First-principles data

* hexagonal palladium monotelluride: revTPSS net spin moment 0.00 Bohr magnetons per atom
* Tm5MgIn3 (P63/mcm): r²SCAN (remark: 4f moments left out; the magnetic order is undecided) net spin moment 0.09 Bohr magnetons per atom
* YMnSi (P4/nmm, tetragonal): r²SCAN net spin moment 0.00 Bohr magnetons per atom
* Mn3B2 (P4/mbm, tetragonal): r²SCAN net spin moment 1.12 Bohr magnetons per atom
* TiTaSbO6 (Cc, monoclinic): r²SCAN net spin moment 0.00 Bohr magnetons per atom
* MgZn26S27 (F-43m, cubic): r2SCANh net spin moment 0.00 Bohr magnetons per atom
* Hf2(CN2)N2 (P-3m1, trigonal): r2SCAN+rVV10 net spin moment 0.00 Bohr magnetons per atom
* LaZrTa3O11 (C2, monoclinic): r2SCAN+rVV10 net spin moment 0.00 Bohr magnetons per atom